Simulation summary

HISS predicts that N on O's site near the interface of amorphous Al2O3 on amorphous InGa3Zn2O8 (0.2 Å into the amorphous InGa3Zn2O8 from interface 1) (remark: one site in one model; a nearby site is lower; a lower state of another sort isn't counted; includes a wider rearrangement of the stack; the same calculation in HSE06 missed its lab check) has a +3/+2 trap level above the valence band edge of amorphous InGa3Zn2O8 of 2.27 eV.

r2SCAN+rVV10 gives the reaction TiCl2* → TiCl* + Cl* (further dissociation; following TiCl4 → TiCl3* + Cl* and then TiCl3* → TiCl2* + Cl*; the grafted Ti is bonded to four W of the surface) on clean (110) surface of W (cell cross-section 1.13 nm² parallel to the surface) a transition-state interatomic distance of the Ti–Cl bond broken in the reaction of 3.39 Å and a minimum possible magnitude of the imaginary frequency at the saddle point of 82 cm⁻¹.

HSE06 gives H interstitial near the Al2O3–Ge(001) interface (0.2 Å into the Ge from interface 1, the upper (001) face of Ge against Al2O3, bonded to 1 O at charge +1, bonded to 1 Ge at charge -1) (remark: one site in one model; not converged with the cell's size; its depth differs with its charge; this method missed its lab check) a U_eff (q = 0) of -1.59 eV.

LAK on r2SCAN geometries gives an O atom (bonded to 1 Ga and 2 Zn; 3.98 Å from the defect) at an O vacancy holding one H (charge -1; as H on metal; the missing O was bonded to 2 Ga and 1 Zn; nearest metals Ga at 1.5 Å, Ga at 1.6 Å, Zn at 2.0 Å, Ga at 3.5 Å and Zn at 3.5 Å) in amorphous oxide with a metal composition of In:Ga:Zn = 1:3:2 (remark: such values missed their lab check; a learned potential made the glass; metals trap two of the electrons, and in HSE06 such forms are almost never as stable as charge +1) a C_Q(¹⁷O) of -3.12 MHz.

r2SCAN+rVV10//rev-vdW-DF2 gives atomic I adsorbed on Si-terminated CoSi2(111) precovered with 4.0 (Cp) per nm² (1.49 nm² of surface per periodic cell) (remark: the same calculation in rev-vdW-DF2 missed its lab check on clean surfaces; the layer rearranges into a higher form than its reference, and a lower one may exist; the layer has a lower arrangement that the search missed) a chemisorption or physisorption energy (negative if bound) of -2.11 eV.

RPBE-D3//r2SCAN+rVV10 predicts that OH adsorbed on fluorinated wurtzite ZnO(0001), with 5.6 bridging F per nm² (adsorbed as the whole molecule, 0.92 per square nanometre) (remark: not checked against measurements; a self-trapped state could be lower; the gap nearly closes, so it's sensitive to the cell and method; the slab has an unscreened polarization field) has an E_slab+ads − E_slab − E_ads,free of -1.86 eV.

PBEsol gives the Sb monomer at an A step (square microfacet) on Al(111) an energy change on moving from the terrace to the foot of the step of -0.329 eV.

CCSD(T)//ωB97X-D3(BJ) predicts that the gas-phase dissociative ionization e⁻ + TeH(NEt2) → Te(NEt2)⁺ + H + 2 e⁻ (remark: not checked against measurements; a ground state's spin is unsure) has a thermochemical threshold E_th(0 K) of 9.71 eV.

RPBE on r2SCAN geometries predicts that lithium impurity atoms dissolved in Ag (Fm-3m, cubic) (remark: the same calculation in r2SCAN missed its lab check on differences between solutes) has an equilibrium activation enthalpy of vacancy-assisted diffusion, with its most stable site as the zero of energy of 1.17 eV.

rev-vdW-DF2 gives MoOCl3* → MoOCl2* + Cl* on Mo(110) precovered with 10.7 O/nm² (1.12 nm² of surface per periodic cell) (remark: the layer has a lower arrangement that the search missed; the layer rearranges into a higher form than its reference, and a lower one may exist) a Mo-Cl bond length in the transition state (breaking bond) of 3.62 Å, a rigid-slab imaginary frequency at the first-order saddle point, given as a positive number of 50 cm⁻¹, a transition-state net Bader charge of the adsorbate of -1.02 e and a ZPE difference between transition state and initial state of -0.01 eV.

r2SCAN+rVV10 predicts that an adsorbed Zn monomer on Ru(0001) with a complete H adlayer occupying the threefold fcc sites has a nearest-neighbor H distance at the lowest-energy site of 1.98 Å, an adatom height at the lowest-energy site, relative to the outermost atom of the clean surface of 1.05 Å, a Bader charge in the most favourable adsorption site of 0.46 e and an absolute value of the Hirshfeld-projected spin moment on the adatom, most stable site of 0.00 μ_B.

RPBE//rev-vdW-DF2 gives splitting of SiF2(CH3)2* into co-products SiF2CH3* and CH3* on the (111) face of platinum (remark: not checked against measurements) a reaction energy for separately adsorbed reactants and products of -0.55 eV.